Computed values

SrCaPI (R3m, no. 160), Cd atom occupying a Ca lattice site, 1 out of 7 by HSE → computed widest gap in the density of states around E_F 2.365 eV, computed HOMO-LUMO gap 2.365 eV
LiF₂H (P6₃/mmc, no. 194), neutral vacancy on the F sublattice, 32 atoms/cell by HSE → computed widest gap in the density of states around E_F 4.462 eV, computed HOMO-LUMO gap 4.462 eV, total spin magnetic moment of the cell 1 Bohr magnetons, largest local spin magnetic moment μ_spin 0.338 Bohr magnetons
SiSSe (Cmmm), Te substituting for Se, 1 in 16 by HSE12s → computed widest gap in the density of states around E_F 2.963 eV, computed HOMO-LUMO gap 2.963 eV
Sc2Bi3SbTe9 (P1), neutral Te vacancy (site 6 of 9), 30-atom cell by rVV10 → computed widest gap in the density of states around E_F 0.487 eV, computed HOMO-LUMO gap 0.487 eV
magnesium telluride (R3̄m, no. 166), Cd atom occupying a Mg lattice site, 1 out of 14 by HISS → computed widest gap in the density of states around E_F 3.077 eV, computed HOMO-LUMO gap 3.077 eV; vs measured: undoped MgTe (phase not stated): band gap = 3.5 eV (approximate)
Ga₈P₆AsSb (Amm2, no. 38) by PBEsol+D3(BJ) → computed widest gap in the density of states around E_F 0.718 eV, computed HOMO-LUMO gap 0.718 eV
Ca₃InN₃ (P6₃/m, no. 176) by HSE → computed widest gap in the density of states around E_F 1.450 eV, computed HOMO-LUMO gap 1.450 eV
SnGe₁₂Si₃ (Pm, no. 6), B atom occupying a Ge lattice site (site 9 of 12), 1 out of 24 by HSE → computed widest gap in the density of states around E_F 0.508 eV, computed HOMO-LUMO gap 0.000 eV
thortveitite-type indium digermanate, Pd atom occupying a Ge lattice site, 1 out of 6 by HSE → computed widest gap in the density of states around E_F 2.076 eV, computed HOMO-LUMO gap 2.076 eV; vs measured: undoped In2Ge2O7 (C2/m): band gap = 4.43 eV
Rb3KAu2Sb2 (Pm), Cs substituting for Rb (site 1 of 3), 1 in 12 by MGGAC → computed widest gap in the density of states around E_F 1.493 eV, computed HOMO-LUMO gap 1.493 eV
GaAl2As3 (Cmc21) by r²SCAN0 → computed widest gap in the density of states around E_F 2.914 eV, computed HOMO-LUMO gap 2.914 eV
InSnI₃ (Cmcm, no. 63), Cl atom occupying an I lattice site (site 2 of 2), 1 out of 18 by DFT-LDA → computed widest gap in the density of states around E_F 1.388 eV, computed HOMO-LUMO gap 1.388 eV